First-principles data

monoclinic ZrO2 (P21/c, no. 14), F(O)-Al(Zr), charge +1, spin 1/2, on the O site with 3 Zr at a mean 2.09 Å, about C1 symmetry, nucleus: Zr with 7 O at 2.03 to 2.32 Å, 2.13 Å from the atom with the most spin by DD-PBE0 on HSE06 geometries (remark: a lower, rearranged state exists) → e²qQ/h (⁹¹Zr) -28.5 MHz, Voronoi spin population of the atom -0.017 electrons
the reaction Ru(dmbd)(CO)3* → Ru(CO)3* + dmbd* on Ru(0001) precovered with 7.5 NH per nm², 1.59 nm² cell, dmbd: 2,3-dimethylbutadiene by harmonic transition-state theory on optB88-vdW//rev-vdW-DF2 (remark: the same calculation in rev-vdW-DF2 missed its lab check on clean surfaces' barriers; a ligand is bound by another atom than usual; the layer has a lower arrangement that the search missed; a lower path may have been missed; only an estimate, as no saddle converged; may be too fast, as any rise to the separated fragments isn't counted) → base-10 logarithm of the forward reaction rate constant in s⁻¹ at 200 °C 3.7, base-10 logarithm of the forward reaction rate constant in s⁻¹ at 300 °C 5.7, base-10 logarithm of the forward reaction rate constant in s⁻¹ at 400 °C 7.2
α-Al2O3(1-102) hydroxylated to 4.1 terminal OH and 4.1 bridging OH per nm², etch step *Al + *OH + HF(g) + HF(g) → *Al-F + HF(g) + H2O(g) (HF turning OH into H2O, with a second HF as the proton's relay), 1.22 nm² surface cell by r²SCAN+rVV10 → change in zero-point energy from isolated reactants to isolated products 0.01 eV
[Sn(C6H5O2)(H2O)2]⁺ cation in water, distorted seesaw, singlet, ligand bound by 1 phenolic O and 1 phenolic OH, protonated at coordinated phenolic O; ligand, in any protonation state: catecholate by B3LYP-D4/C-PCM with no outer waters → highest normal-mode frequency (harmonic) 3807 cm-1
C (Fd-3m, no. 227), Vac(C)-Be(C), charge -1, spin 1/2, about Cs symmetry, nucleus: C with 4 C at 1.54 to 1.55 Å, 2.45 Å from the atom with the most spin by r²SCAN on HSE06 geometries (remark: in a test radical the isotropic part was over 25% off the all-electron value) → A_iso(¹³C) 29.2 MHz, b(¹³C) (where A∥ = a + 2b) 4.10 MHz
amorphous In-Ga oxide (In:Ga = 1:2), O atom (bonded to 1 In and 2 Ga; 2.81 Å from the defect) at interstitial H (charge -1; as a hydroxyl; nearest metals Ga at 2.4 Å, In at 2.6 Å, Ga at 2.7 Å, Ga at 2.8 Å and Ga at 3.1 Å) by r2SCAN (remark: such values missed their lab check; a learned potential made the glass; metals trap two of the electrons, and in HSE06 such forms are almost never as stable as charge +1; includes a lasting rearrangement of the glass) → ¹⁷O NMR quadrupolar coupling parameter C_Q 4.65 MHz, EFG asymmetry parameter η 0.57
oxygen interstitial close to the amorphous Al2O3/amorphous InGaZnO4 interface, 1.5 Å into the amorphous InGaZnO4 from interface 2, bonded to 1 In + 2 O at charge +2, bonded to 1 Al + 1 Ga + 1 In + 1 Zn at charge -2 by TASK (remark: one site in one model; a metastable level in HSE06; the glass itself may hold the carrier; includes a wider rearrangement of the stack; not converged with the cell's size; its depth differs with its charge; the same calculation in HSE06 missed its lab check) → (-1/-2) charge transition level above the VBM of amorphous InGaZnO4 0.53 eV
product complex of the gas-phase protolysis Cu(dmap)2 + HCOOH → Cu(HCOO)(dmap) + Hdmap, doublet; Hdmap: 1-dimethylamino-2-propanol, dmap: 1-dimethylamino-2-propoxide by ωB97M-V//ωB97X-D3(BJ) (remark: not checked against measurements) → ΔH_298 with respect to the isolated reactants -109.7 kJ/mol
amorphous ternary oxide containing gallium and zinc in a mole ratio of 1 to 1, Zn atom (bonded to 4 O at 1.91 to 2.31 Å), quenched sample no. 3, free of defects by r²SCAN with semicore states (remark: such values missed their lab check; a learned potential made the glass) → ⁶⁷Zn quadrupolar coupling constant C_Q 37.2 MHz
reaction Cu(hfac)(vtms)(g) + 1/2 SiH4(g) → Cu(s) + 1/2 SiH3OC(CF3)(CHC(CF3)(O))(g) + 1/2 Hhfac(g) + vtms(g), Hhfac: hexafluoroacetylacetone (enol), hfac: hexafluoroacetylacetonate, vtms: vinyltrimethylsilane, SiC5H12 by rev-vdW-DF2 (remark: this method missed its lab check, putting depositions too far uphill) → ΔE_elec of reaction -0.15 eV, Δ_rG at 200 °C, p_i = 1 bar for every gas -0.67 eV, Δ_rG at 300 °C, p_i = 1 bar for every gas -0.78 eV, Δ_rG at 400 °C, p_i = 1 bar for every gas -0.89 eV
CHC(CH)N adsorbed on the Co/Si-terminated CoSi2(110) surface by RPBE//rev-vdW-DF2 (remark: the same calculation in rev-vdW-DF2 missed its lab check) → ΔE_f (vs. CH4(g), NH3(g), H2(g)) 4.53 eV
amorphous multicomponent oxide with In, Ga and Zn cations in a mole ratio of 2:3:1, O atom (bonded to 1 In and 2 Ga; 3.84 Å from the defect) at an O vacancy (charge +2; the missing O was bonded to 1 In and 2 Ga; nearest metals Ga at 2.2 Å, In at 2.2 Å, Ga at 2.8 Å, Zn at 3.0 Å and In at 3.1 Å) by HSE06 on r²SCAN geometries (remark: such values missed their lab check; a learned potential made the glass) → ¹⁷O NMR quadrupolar coupling parameter C_Q 5.39 MHz
amorphous ternary oxide containing indium and gallium in a mole ratio of 1 to 5, O atom (bonded to 3 Ga at 1.81 to 1.91 Å), quenched sample no. 6, free of defects by r²SCAN with semicore states (remark: such values missed their lab check; a learned potential made the glass) → ¹⁷O NMR quadrupolar coupling parameter C_Q 4.95 MHz
zinc-blende InP (F-43m, no. 216), Vac(P)-Si(In), charge +1, spin 1/2, about Cs symmetry, nucleus: P with 4 In at 2.55 to 2.57 Å, 6.28 Å from the atom with the most spin, mean of 2 alike by r²SCAN on HSE06 geometries (remark: the isotropic part lacks core polarization) → ³¹P isotropic hyperfine interaction a_iso 37.1 MHz, anisotropic part of the ³¹P hyperfine tensor, (A∥ − a_iso)/2 6.34 MHz
monoclinic (P21/c) Hf0.5Zr0.5O2 with Sr on 6.25% of the cation sites and compensating vacancies on 3.12% of the O sites, clamped to the polar phase's (001) plane at +2% biaxial strain, in its own lowest orientation, one quasi-random Hf15Zr15Sr2O62 cell by PBEsol (remark: not checked against measurements) → mean static relative permittivity at constant strain 19.4, clamped out-of-plane static permittivity, with the long and twofold axes both in the film plane 21.7, average ion-clamped dielectric constant ε_∞ 4.98, lowest principal static κ at fixed strain 16.6, middle principal static relative permittivity at fixed strain 20.0, maximum principal static dielectric constant, strain-clamped 21.8
interstitial O near the interface of Al2O3 on cation-terminated In0.5Ga0.5As(001), 0.7 Å into the In0.5Ga0.5As from interface 2, the lower cation-terminated (001) face of In0.5Ga0.5As against Al2O3, bonded to 1 As + 1 In at charge +2, bonded to 1 Al + 1 Ga + 1 In at charge -2, Fermi level at the VBM of In0.5Ga0.5As, against O2 molecules by r2SCAN (remark: one site in one model; not checked against measurements) → E_f (q = +1) -0.76 eV, E_f (q = 0) -1.32 eV
gas-phase oxidative addition of PH3 to the cyclooctadiene complex Pt(CH3)2(cod), yielding PtH(CH3)2(PH2)(cod), cod: 1,5-cyclooctadiene by ωB97X-D3(BJ) (remark: a species has a lower, rearranged form; the path may end in a higher isomer of the product) → entropy of reaction at 298 K and 1 bar -164.8 J/(mol K), ΣZPE(products) − ΣZPE(reactants) 15.6 kJ/mol
C54-TiSi2(001), restructured from the clean surface, after adsorbing 0.6 O per nm², reaction H2O(g) → O(surface) + H2(g), 1.57 nm² surface cell by r²SCAN+rVV10 (remark: not checked against measurements; a rebuilt layer, which a real surface needn't reach) → coverage-averaged reaction energy, 0 → this coverage -2.10 eV
Mg3CdTe4 (P-43m, no. 215), W(Cd) defect, ordered phase of the alloy by HSE06 → shortest W–Te separation, defect charge +2 2.65 Å, distance of the W atom from the lattice site, charge +2 0.01 Å, shortest W–Te separation, defect charge 0 2.76 Å, distance of the W atom from the lattice site, charge 0 0.03 Å
cell of 16 CaO formula units in the NaCl structure with 8 Sr substituting for Ca, one special quasirandom structure, stress-free by PBEsol (remark: not checked against measurements) → energy relative to 0.5 rock-salt CaO + 0.5 rock-salt SrO 66.8 meV per formula unit
pristine NbN(100), recoil ejection of Nb from the surface, Nb atom 0.35 Å below the topmost atom, with 5 Nb-N bonds to the surface, recoil along the outward surface normal, 0.78 nm² cell, 0 K by PBEsol on r²SCAN geometries (remark: not checked against measurements) → E_removal (neutral Nb to infinite separation, unrelaxed) 10.52 eV
β-Si3N4(0001) with 6.0 OH and 6.0 NH per nm², etch step (*N)SiF3 + HF(g) + H2O(g) → *NH + H2O(g) + SiF4(g) (HF breaking the last Si-N back bond, with H2O as the proton's relay; once the site has reacted with 2 HF), 1.50 nm² cell by HSE06-D3(BJ)//r²SCAN+rVV10 with a ωB97M-V cluster correction (remark: r2SCAN+rVV10 missed its lab check on barriers; the adsorbed state has already changed a bond; the reference surface relaxed to a lower form; the surface is metastable, as it has a lower form) → activation barrier relative to the adsorbed reactants 1.59 eV
Mg diffusion along the coincidence interface of Cu(111) with two sheets of graphene, commensurate 12:13 surface cells, θ = 16.1°, ε(graphene) = -1.5%, -1.5% by rev-vdW-DF2 (remark: the same calculation in r2SCAN missed its lab check; an idealized interface) → Mg_Cu–V_Cu pair migration barrier along [-101] 0.60 eV, Mg_Cu–V_Cu pair migration barrier along [1-21] 0.60 eV, migration energy of the Mg interstitial or interstitialcy along [-101] 0.22 eV, migration energy of the Mg interstitial or interstitialcy along [1-21] 0.22 eV
transition state in the aqueous cleavage of the Si-O bond of Si(OSiH3)(CH3)2-OSiH3 (a cluster model of a low-k organosilicate) by two HF, 3 further explicit waters, etchant at 1 mol/L, its parts already together, direct path with no adduct; at this point: Si-F forms, Si-O breaks and 5 H transfers by ωB97M-V/SMD//B3LYP-D4 → Wiberg bond order (WBO) of the silicon–oxygen bond to the leaving group 0.43, net atomic charge of the silicon centre from intrinsic atomic orbitals 1.68 e, IAO partial charge of the leaving oxygen atom -0.94 e, WBI of the forming Si–F bond 0.36
amorphous ternary oxide containing gallium and zinc in a mole ratio of 5 to 1, O atom (bonded to 2 Ga and 1 Zn at 1.79 to 1.97 Å) (the lower in coupling of 2 such), quenched sample no. 3, free of defects by r²SCAN with semicore states (remark: such values missed their lab check; a learned potential made the glass) → ¹⁷O NMR quadrupolar coupling parameter C_Q 4.72 MHz
bare β-Ga2O3(010), ordered monolayer of the sulfonic acid C12H26O3S (R-SO3H → RSO3* + H*, R = dodecyl, H* on a surface anion), packing density 1.46 molecules/nm², 1 per supercell by optB88-vdW on rev-vdW-DF2 geometries (remark: not checked against measurements; the uncoated surface has a lower, rebuilt form) → average reaction energy per adsorbate (uncoated surface and gas as reference, negative = favourable) -4.69 eV
bare AlN(10-10) surface, ordered monolayer of the carboxylic acid C7H6O2 (R-COOH → RCOO* + H*, R = phenyl, H* on a surface anion) by rev-vdW-DF2 (remark: this kind of calculation missed its lab check) → molecular areal density of lowest energy per molecule (candidates 2.59, 3.24 and 4.32) 3.24 molecules/nm²
niobium (110) surface, bare before adsorption, with 6.5 × 10¹⁴ N atoms/cm² adsorbed, 0.92 nm² surface cell by r²SCAN+rVV10 (remark: a rebuilt layer, which a real surface needn't reach) → q_N from Bader charge analysis, averaged over added N with 5 Nb in the first coordination shell -1.67 e, mean N-Nb bond distance for added N coordinated to 5 Nb 2.143 Å
F-43m AlSb with [C_Al] = 1.1×10²¹ cm⁻³ (6.25% of Al sites), periodically repeated neutral impurity, at the pure host's r2SCAN+rVV10 lattice constants, SOC not included by r2SCAN (remark: not checked against measurements) → fraction of the conduction band edge state on carbon 5.5 %, conduction band edge spin splitting (minority minus majority) 0.024 eV
HfZrO4 (Pc), Al on Hf's site next to Al on Zr's site, polar orthorhombic phase, Hf and Zr in alternate (001) planes, charge -1, spin 1/2, about C1 symmetry, nucleus: O with 2 Zr at 2.00 to 2.10 Å and 1 Hf at 2.03 Å, 2.83 Å from the atom with the most spin by HSE06 (remark: this charge is never the stable one; the sign means little, as η is near 1) → C_Q(¹⁷O) -1.12 MHz, EFG asymmetry parameter η 0.95
a shorted capacitor of wurtzite AlN (0001) between CoAl(110) electrodes, 8 cation planes thick, CsCl-type CoAl strained to fit the film, abrupt single-domain model, polarized from bottom to top, with one N vacancy in the outermost layer at the bottom interface, one per 42 Å², neutral cell by spin-polarized r²SCAN+rVV10 on geometries relaxed without spin (remark: not checked against measurements) → formation energy of a vacancy with respect to N2 at 0 K, without correction 3.12 eV
gas-phase dissociation As(NEtMe)2(OH)⁺ → As(NEtMe)(OH)⁺ + NEtMe by ωB97M-V//ωB97X-D3(BJ) (remark: not checked against measurements) → D(0 K) 1.42 eV